Simulation summary

Calculations on YCuS2O8 (Amm2) with DFT-LDA (remark: doubtful) yield a harmonic average of the effective mass of holes over crystal directions of 2.748 m_0. Calculations on CuAlTi2O6 (R3) with PBE+rVV10L (remark: doubtful) yield a harmonic average of the effective mass of holes over crystal directions of 4.828 m_0. Calculations on InAl5P6 (Pmm2) with r2SCAN meta-GGA yield a harmonic average of the effective mass of holes over crystal directions of 0.460 m_0, a modulus of rigidity (Hill average) of 48.27 GPa, a VRH Young's modulus of 122.1 GPa, a ν_VRH of 0.265 and an empirically estimated Vickers hardness of 7.289 GPa. Calculations on GeHf5N8 (Pm) with DFT (PBE) (remark: doubtful) yield a harmonic average of the effective mass of holes over crystal directions of 1.770 m_0. Calculations on Sc2YInO6 (R3) (under biaxial strain of +1.5% in the (0001) plane, other dimensions fixed) with GLLB-SC (remark: doubtful) yield a harmonic average of the effective mass of holes over crystal directions of 3.719 m_0. Calculations on cubic perovskite MgSnO3 with DFT (PBE) (remark: doubtful) yield a harmonic average of the effective mass of holes over crystal directions of 1.231 m_0. Calculations on Al8P7As (Cm) with PBE+D3 yield a harmonic average of the effective mass of holes over crystal directions of 0.310 m_0. With DFT (PBE), we obtain for Sc5In2N7 (I4/mmm) (+2% biaxial strain in the (110) plane) (remark: doubtful: the gap is so narrow that the bands may be inverted) a harmonic average of the effective mass of holes over crystal directions of 0.389 m_0. With GFN1-xTB (tight binding), we obtain for AgCl (P6_3mc) a harmonic average of the effective mass of holes over crystal directions of 1.706 m_0. With r2SCAN meta-GGA, we obtain for an isolated sheet of HfBr2 (remark: doubtful) a harmonic average of the effective mass of holes over crystal directions of 0.767 m_0. Calculations on GeSi5 (Pmma) with GLLB-SC yield a harmonic average of the effective mass of holes over crystal directions of 0.217 m_0. Calculations on spinel MgGa2O4 (-2% (001) biaxial strain) with DFT (PBE) (remark: doubtful) yield a harmonic average of the effective mass of holes over crystal directions of 1.451 m_0. With PBE+D3, we obtain for K4PbCTe (R3m) (remark: doubtful) a harmonic average of the effective mass of holes over crystal directions of 2.246 m_0. With TPSS, we obtain for ordered ZnS0.1Se0.8Te0.1 (Cm) (remark: doubtful) a harmonic average of the effective mass of holes over crystal directions of 0.308 m_0. Calculations on Tl3AsS3 (R3m) (at 1.5 GPa) with DFT (PBEsol) yield a harmonic average of the effective mass of holes over crystal directions of 0.315 m_0. With LAK, we obtain for LaLuSc2O6 (P-3m1) (-0.5% (0001) biaxial strain) a harmonic average of the effective mass of holes over crystal directions of 2.004 m_0. With GFN1-xTB (tight binding), we obtain for SnSi4C5 (P3m1) (+1.5% uniaxial strain along [11-20]) a harmonic average of the effective mass of holes over crystal directions of 1.109 m_0, an E_strain of 2.768 meV/atom and a σ (uniaxial, tension positive) of 5.038 GPa. With DFT (PBEsol), we obtain for tetragonal Ruddlesden-Popper Sr3Hf2O7 (I4/mmm) a harmonic average of the effective mass of holes over crystal directions of 1.361 m_0. With GLLB-SC, we obtain for SiPCl (P1) a harmonic average of the effective mass of holes over crystal directions of 0.520 m_0. With rev-vdW-DF2, we obtain for half-Heusler ScPtSb (F-43m) a harmonic average of the effective mass of holes over crystal directions of 0.206 m_0, a modulus of rigidity (Hill average) of 54.10 GPa, a VRH Young's modulus of 140.8 GPa, a c11 of 177.2 GPa and a c12 of 88.73 GPa. With DFT (PBE), we obtain for ordered Cd0.5Mg0.5SnO3 (R3) (-1.2% (11-20) biaxial strain) a harmonic average of the effective mass of holes over crystal directions of 2.291 m_0, an E_strain of 2.523 meV/atom and an average of the two in-plane principal stresses (tension taken as positive) of -2.730 GPa. With DFT (PBEsol), we obtain for ZrSiO4 (F-43m) (remark: doubtful) a harmonic average of the effective mass of holes over crystal directions of 2.063 m_0. With DFT (PBE), we obtain for KAgAlF5 (Pmmm) (remark: doubtful) a harmonic average of the effective mass of holes over crystal directions of 5.046 m_0. Calculations on GaAl2As3 (I-4m2) (uniaxially strained by -1% along [001]) with DFT (PBEsol) yield a harmonic average of the effective mass of holes over crystal directions of 0.181 m_0, an E_strain of 0.537 meV/atom and a σ (uniaxial, tension positive) of -0.716 GPa. Calculations on Ba2ZrSnO6 (Fm-3m) (at the lattice parameters of Ba2TiSnO6) with DFT (PBEsol) (remark: doubtful) yield a harmonic average of the effective mass of holes over crystal directions of 1.127 m_0. Calculations on a sheet of VReS4 (+1% biaxial strain in its plane) with GLLB-SC yield a harmonic average of the effective mass of holes over crystal directions of 2.247 m_0. Calculations on ordered Mg0.75Cd0.25Se0.5Te0.5 (Pmmm) with MS2 (remark: doubtful) yield a harmonic average of the effective mass of holes over crystal directions of 0.827 m_0. Calculations on Zn6Se3TeS2 (P2) with DFT (PBEsol) yield a harmonic average of the effective mass of holes over crystal directions of 0.356 m_0. With PW91, we obtain for Au2BiAsO8 (C2) (uniaxially strained by +3% along [100]) (remark: doubtful) a harmonic average of the effective mass of holes over crystal directions of 4.465 m_0. With DFT (PBEsol), we obtain for TaNb2PO10 (P4mm) a harmonic average of the effective mass of holes over crystal directions of 1.524 m_0. With GLLB-SC, we obtain for cubic RbPbCl3 (under an applied pressure of 1 GPa) a harmonic average of the effective mass of holes over crystal directions of 0.205 m_0. Calculations on a sheet of Mo2SeS3 (+1.6% biaxial strain in its plane) with DFT (PBE) yield a harmonic average of the effective mass of holes over crystal directions of 2.400 m_0, an E_strain of 6.801 meV/atom and a mean in-plane stress (σ_xx + σ_yy)/2 (negative in compression) of 2.349 N/m.